Calculated properties

## amorphous InGaZnO4 of low density (5.53 g/cm³), Ga atom (bonded to 4 O at 1.84 to 1.88 Å), defect-free, quenched sample 4
LAK on r²SCAN geometries results
remark: such values missed their lab check; a learned potential made the glass
⁷¹Ga NMR quadrupolar coupling parameter C_Q: -13.0 MHz